Calculated properties

TaNbO4 [Cmmm] by LAK → electronic density of states near the Fermi level (within about 0.2 eV) 0.442 states/eV per atom
TaWMo2P4 [Pmm2] by RPBE → electronic density of states near the Fermi level (within about 0.2 eV) 0.386 states/eV per atom
RuPt [P6̄m2], pressure: 2 GPa by AM05 → electronic density of states near the Fermi level (within about 0.2 eV) 1.338 states/eV per atom, ⟨vF⟩ 3.704 10⁵ m/s
WReO₆, 2D form by DFT-PBEsol (remark: doubtful) → electronic density of states near the Fermi level (within about 0.2 eV) 0.272 states/eV per atom
Sr₂CoVO₆ [P4/mmm], pressure: 4 GPa by DFT-PBE → electronic density of states near the Fermi level (within about 0.2 eV) 0.406 states/eV per atom, spin polarisation near the Fermi level -58.61 %
fcc Ti by revPBE → electronic density of states near the Fermi level (within about 0.2 eV) 1.720 states/eV per atom, ⟨vF⟩ 3.354 10⁵ m/s
LuNbSe₄ [P6̄m2], under biaxial strain of +1% in the (0001) plane, other dimensions fixed by PBE+rVV10L → electronic density of states near the Fermi level (within about 0.2 eV) 1.113 states/eV per atom
B2 TmZn by DFT (r2SCAN) → electronic density of states near the Fermi level (within about 0.2 eV) 3.621 states/eV per atom, ⟨vF⟩ 0.962 10⁵ m/s, spin polarisation near the Fermi level -84.40 %, largest single-site spin moment (m_max) 1.510 μB
beta-tin-type InSb [I4̄m2], biaxial ε∥ = -0.5%, (001) plane by r²SCAN+rVV10 → electronic density of states near the Fermi level (within about 0.2 eV) 0.381 states/eV per atom, ⟨vF⟩ 12.57 10⁵ m/s
Co₃PtNi₃ [R3m], uniaxial [0001] strain of +2%, laterally clamped by DFT-PBEsol → electronic density of states near the Fermi level (within about 0.2 eV) 1.287 states/eV per atom, spin polarisation near the Fermi level -73.40 %, largest single-site spin moment (m_max) 1.714 μB, ΔE vs. the undeformed cell 5.461 meV/atom, σ (uniaxial, tension positive) 7.803 GPa
PtAgCuAl [Pmmm], -1.6% uniaxial strain along [010] by optB88-vdW → electronic density of states near the Fermi level (within about 0.2 eV) 0.374 states/eV per atom, ⟨vF⟩ 7.243 10⁵ m/s, ΔE vs. the undeformed cell 0.789 meV/atom, σ (uniaxial, tension positive) -0.927 GPa
WMoN₂ [Pmm2], biaxial ε∥ = -3%, (100) plane by DFT-PBEsol (remark: doubtful: the k-mesh, or the interpolation on it, may be too coarse) → electronic density of states near the Fermi level (within about 0.2 eV) 0.493 states/eV per atom
Y2PTe2S [P-3m1] by DFT (r2SCAN) → electronic density of states near the Fermi level (within about 0.2 eV) 1.034 states/eV per atom
Ga₂AlNAs₂ [P3m1], under biaxial strain of +1.5% in the (0001) plane, other dimensions fixed by TPSS → electronic density of states near the Fermi level (within about 0.2 eV) 0.100 states/eV per atom
TaWSe₂Te₂ [P6̄m2], -3% uniaxial deformation along [11̄00] by DFT-PBE → electronic density of states near the Fermi level (within about 0.2 eV) 0.538 states/eV per atom
Pb₂TiTaO₆ [P4/mmm], uniaxial [100] strain of +1%, laterally clamped by DFT-PBE → electronic density of states near the Fermi level (within about 0.2 eV) 0.306 states/eV per atom, spin polarisation near the Fermi level 30.58 %, ΔE vs. the undeformed cell 1.256 meV/atom, σ (uniaxial, tension positive) 2.985 GPa
AlAsS₄ [Cmmm] by DFT-PBEsol → electronic density of states near the Fermi level (within about 0.2 eV) 0.490 states/eV per atom
Hf₂ZrS₅Te [P3m1], under biaxial strain of +2.4% in the (0001) plane, other dimensions fixed by vdW-DF (remark: doubtful) → electronic density of states near the Fermi level (within about 0.2 eV) 0.127 states/eV per atom
Fe₃Co₂Mn [P3̄m1] by vdW-DF2 → electronic density of states near the Fermi level (within about 0.2 eV) 0.868 states/eV per atom, spin polarisation near the Fermi level 29.44 %, largest single-site spin moment (m_max) 2.661 μB
CrMoN2 [P-3m1] by WC (remark: doubtful) → electronic density of states near the Fermi level (within about 0.2 eV) 0.677 states/eV per atom, ⟨vF⟩ 4.390 10⁵ m/s
Cu₃Co₂Ni₃ [P4̄m2] by DFT-PBE → electronic density of states near the Fermi level (within about 0.2 eV) 1.190 states/eV per atom, spin polarisation near the Fermi level -70.39 %, largest single-site spin moment (m_max) 1.607 μB
WTe₂, 2D form by DFT-PBEsol → electronic density of states near the Fermi level (within about 0.2 eV) 0.159 states/eV per atom
BiVAl2O6 [R3] by DFT-PBE → electronic density of states near the Fermi level (within about 0.2 eV) 0.538 states/eV per atom, spin polarisation near the Fermi level 100 %, largest single-site spin moment (m_max) 1.522 μB
Mg₃CuO₄ [Pm3̄m], under biaxial strain of +1% in the (001) plane, other dimensions fixed by DFT (r2SCAN) → electronic density of states near the Fermi level (within about 0.2 eV) 0.173 states/eV per atom, direction-averaged in-plane stress σip (positive for tension) 3.954 GPa